Crystal; Space group; Functional; Result
rhombohedral Li2CaHf2N4; R-3m, rhombohedral; r2SCAN; "ρ 7.65 g cm⁻³; crystal binding energy relative to isolated atoms 5.69 eV/atom"
RuTaO4; I41md; r2SCAN; "ρ 8.53 g cm⁻³; formation energy with respect to competing phases 31 meV atom⁻¹; crystal binding energy relative to isolated atoms 6.46 eV/atom; electronic density of states at the Fermi level N(EF) 0.08 per eV per atom"
rhombohedral NaCd26Se26At; R3m, rhombohedral; HSEsol; "ρ 5.64 g cm⁻³; formation energy with respect to competing phases 23 meV atom⁻¹"
tetragonal K3LiNb4O12; P4mm, tetragonal; r2SCAN; "ρ 4.42 g cm⁻³; formation energy with respect to competing phases 20 meV atom⁻¹; crystal binding energy relative to isolated atoms 5.96 eV/atom"